First-principles data

ScYAl2O6 in #155 by DFT (PBE) => lowest ω_opt(Γ) (< 0 if imaginary) -186.0 1/cm, average ε∞ 4.445, long-wavelength refractive index n∞ averaged over polarisation directions 2.108, birefringence (ne − no) -0.060
A15 V3Al by DFT (PBEsol) => lowest ω_opt(Γ) (< 0 if imaginary) 40.17 1/cm